First-principles data

| crystal | system | theory | remark | quadrupole interaction constant C_Q of the ⁷¹Ga nucleus [MHz] |
|---|---|---|---|---|
| amorphous InGaZnO4 (cooled at 270 K/ps) | Ga atom (bonded to 4 O at 1.83 to 1.89 Å) (the higher in coupling of 2 such), defect-free, quenched sample 4 | HSE06 on r2SCAN geometries | such values missed their lab check; a learned potential made the glass | 14.2 |